1. CHCHCHO + O → CCHCHO + OH reaction with all species adsorbed on Cu(111): r2SCAN+rVV10//rev-vdW-DF2 (remark: the same calculation in rev-vdW-DF2 missed its lab check) activation energy Ea (reference: reactants adsorbed separately) 1.01 eV
2. bare Ag(111), ordered monolayer of the thiol C10H5F17S (R-SH → RS* + ½ H2, R = 1H,1H,2H,2H-perfluorodecyl), 2.32 molecules per nm², 1 per cell: r2SCAN+rVV10 on rev-vdW-DF2 geometries (remark: not checked against measurements) Φ_bare 4.52 eV